First-principles data

BN (space group F-43m), Zn on B's site, charge +1, spin 1, about C3v symmetry by HSE => N↑ − N↓ summed over all B atoms -0.02 electrons, N↑ − N↓ summed over all N atoms 1.88 electrons, N↑ − N↓ summed over all Zn atoms 0.14 electrons
sinoite (disilicon dinitride oxide), complex formed by substitutional phosphorus on the silicon site and substitutional boron on the silicon site (PSi–BSi), q = -1, S = 1/2, approximately C1 symmetry by PBEsol on HSE06 geometries (remark: this charge is never the stable one) => N↑ − N↓ summed over all B atoms 0.06 electrons, N↑ − N↓ summed over all N atoms 0.28 electrons, N↑ − N↓ summed over all O atoms 0.14 electrons, N↑ − N↓ summed over all P atoms 0.39 electrons, N↑ − N↓ summed over all Si atoms 0.14 electrons
rock-salt magnesium oxide, complex formed by substitutional titanium on the magnesium site and substitutional boron on the magnesium site (TiMg–BMg), q = 0, S = 3/2, approximately C1 symmetry by PBEsol on HSE06 geometries (remark: a state with opposed spins is lower; the ground state is unsure) => N↑ − N↓ summed over all B atoms 0.56 electrons, N↑ − N↓ summed over all Mg atoms 0.25 electrons, N↑ − N↓ summed over all O atoms 0.62 electrons, N↑ − N↓ summed over all Ti atoms 1.57 electrons
4H-silicon carbide, complex formed by substitutional gallium on the silicon site and substitutional boron on the carbon site (GaSi–BC), 4H phase, S = 1/2 center at the Si h site and C k site, net charge -1 e, local symmetry close to Cs by r²SCAN on HSE06 geometries => N↑ − N↓ summed over all B atoms 0.41 electrons, N↑ − N↓ summed over all C atoms 0.36 electrons, N↑ − N↓ summed over all Ga atoms 0.14 electrons, N↑ − N↓ summed over all Si atoms 0.08 electrons
β-Si3N4 (space group P63/m), B on Si's site next to Si on N's site, charge +1, spin 1/2, on the N site with 3 Si at a mean 1.73 Å, about C1 symmetry by HSE => N↑ − N↓ summed over all B atoms 0.14 electrons, N↑ − N↓ summed over all N atoms 0.40 electrons, N↑ − N↓ summed over all Si atoms 0.46 electrons